Within r²SCAN+rVV10 shifted to the HSE06 gap, tungsten tetrabromide oxide (I4) is found to have a n(E ⊥ c) at 589 nm of 3.96 and a n (E ∥ c, λ = 589 nm) of 2.66. Sb2(PO4)3 (R-3) was studied in r2SCAN, where its incompressibility equals 56 GPa. C$_{11}$H$_{17}$NO$_{9}$Zn (P1) was studied in r²SCAN+rVV10, where its 11 component of the elastic stiffness tensor in Voigt notation equals 22.0 GPa, its 12 component of the elastic stiffness tensor in Voigt notation equals 18.8 GPa, its 13 component of the elastic stiffness tensor in Voigt notation equals 15.2 GPa, its 22 component of the elastic stiffness tensor in Voigt notation equals 38.4 GPa, its 23 component of the elastic stiffness tensor in Voigt notation equals 22.0 GPa and its 33 component of the elastic stiffness tensor in Voigt notation equals 30.7 GPa. Within r²SCAN+rVV10, Nd3Te4 (I-43d) is found to have a formation enthalpy of -1.70 eV atom⁻¹. VMg$_{2}$Br$_{6}$ (C2/m) was studied in r²SCAN+U+rVV10, where its occupation n_3d per V atom equals 3.7, its vanadium 3d band centre (filled states only, valence band top at zero) equals -0.70 eV, its occupation n_4p per Br atom equals 5.6 and its bromine 4p band centre (filled states only, valence band top at zero) equals -2.97 eV. Within r²SCAN+rVV10, PaGa$_{2}$InBr$_{8}$ (P2/m) is found to have a m$_{h}$* (6° from c) of 1.5 m0, a m*$_{h}$,b of 2.0 m0 and a hole effective mass m$_{h}$* at 6° from the (100) normal of 2.5 m0. Ag$_{5}$Mg$_{5}$Ca$_{2}$ (Pmmm) was studied in r2SCAN, where its spectral extent of optical hyperbolicity equals 0.00 eV and its avg. Im ε$_{inter}$ for λ from 800 to 2500 nm equals 29. Within r2SCAN, AlZnPd$_{14}$ (P4/mmm) is found to have a magnitude of C$_{Q}$(Al) of 1.47 MHz and an Al NQR frequency ν$_{NQR}$ (highest line) of 0.441 MHz. Within r2SCAN, Fe$_{5}$As (Cmmm) is found to have a reflectivity for light of wavelength 450 nm of 50 %, a reflectivity for light of wavelength 550 nm of 54 %, a reflectivity for light of wavelength 633 nm of 59 % and a reflectivity for light of wavelength 650 nm of 59 %. Al$_{3}$AgY (I$\bar{4}$m2) was studied in r2SCAN, where its volume-normalized absorption cross section of a small nanosphere in water (400–700 nm) equals 11 μm²/μm³ and its volume-normalized absorption cross section of a small nanosphere in water (700–1350 nm) equals 5.2 μm²/μm³. Within r²SCAN+rVV10 shifted to the HSE06 gap, C$_{4}$H$_{5}$N$_{3}$ (Cmc2$_{1}$) is found to have a long-wavelength refractive index of 1.66, an ion-clamped dielectric constant of 2.75, a n at 589 nm of 1.68, a Δn (long-wavelength limit) of 0.134, a 589 nm birefringence of 0.142 and an Abbe value of 50. V$_{4}$S$_{9}$Br$_{4}$ (P4/nmm) was studied in r²SCAN+rVV10, where its formation enthalpy equals -0.90 eV atom⁻¹. Zn$_{5}$Pt$_{2}$Ba (Immm) was studied in r2SCAN, where its L* (CIELAB colour) equals 86, its a* value equals -4, its CIELAB yellow-blue coordinate b* equals 12 and its CIE 1976 a,b chroma equals 12. iron orthovanadate (I$\bar{4}$) was studied in r²SCAN+U, where its energy separation to the next valence band of the same spin equals 0.00 eV. Sr$_{2}$Cl$_{2}$Se$_{2}$O$_{8}$ (C2/m) was studied in r²SCAN shifted to the HSE06 gap, where its long-wavelength refractive index equals 1.61, its ion-clamped dielectric constant equals 2.58, its n at 589 nm equals 1.62, its Δn (long-wavelength limit) equals 0.109, its 589 nm birefringence equals 0.115 and its Abbe value equals 54. Al$_{5}$PtCa (P4/mmm) was studied in r2SCAN, where its L* (CIELAB colour) equals 83, its a* value equals -2, its CIELAB yellow-blue coordinate b* equals 8 and its CIE 1976 a,b chroma equals 8.